DFT results

[DFT-PBE] NbBaSbO6 in P312, #149 (remark: doubtful: the cell and its end members may not have kept one structure): energy of mixing from BaSb2O6 and BaNb2O6 in the P-31m structure = 37.85 meV/atom